Simulation summary

## gaseous Au(NH3), name: amminegold
ωB97X-D3(BJ) results
distance between Au and N: 2.327 Å

## gaseous Au(NH3)⁺, singlet, cation of: amminegold
ωB97X-D3(BJ) results
distance between Au and N: 2.084 Å